{"compound": "SiCl3", "space_group": "R-3", "system": "-1.6% biaxial strain in the (0001) plane", "method": "r2SCAN+D3(BJ)", "CBM effective mass [m_0]": 1.38}
{"compound": "Ca2BiInS5", "space_group": "Cmc21", "system": "at 4 GPa", "method": "DFT (PBEsol)", "CBM effective mass [m_0]": 0.27}
{"compound": "triclinic C9H4Cl3IO", "space_group": "P-1, triclinic", "system": "at 3 GPa", "method": "rVV10", "remark": "doubtful", "CBM effective mass [m_0]": 1.90}
{"compound": "HfPtS3Te", "space_group": "P3m1", "system": "+1.5% uniaxial strain along [0001]", "method": "TPSS", "CBM effective mass [m_0]": 0.63}